Calculated properties

r²SCAN gives Al2Se2ClBr in Pmm2 a mean electron effective mass of 0.99 m_e.

GGA-PBE gives Ga2Al2N3As in Cm a density of states within about 0.2 eV of the Fermi level of 0.064 states/eV per atom.

r²SCAN predicts that GaAl3N4 in P-43m (+2% biaxial strain in the (001) plane) has an energy relative to the unstrained cell of 6.951 meV/atom and a mean in-plane stress, positive in tension of 5.399 GPa.

PBE+D3(BJ) gives Sb2S3 in Pnma (+0.75% uniaxial strain along [010]) a computed smallest direct gap of 1.224 eV. Measurements on unstrained Sb2S3 (Pnma) find a smallest direct gap of 1.72 eV (single crystal, direct, optical absorption).